DFT results

crystal; symmetry; theory; MLIP-relaxed volume (no DFT relaxation) [A^3/atom]; formation energy from a machine-learning potential on its own relaxed structure without DFT relaxation [eV atom⁻¹]; energy relative to competing phases from a machine-learning potential, on a geometry optimized with the potential but not with DFT [meV atom⁻¹]
Tm4Ge6O5; P-3m1, #164; a learned potential, on a structure that the potential relaxed and DFT didn't; 16.76; -2.192; 84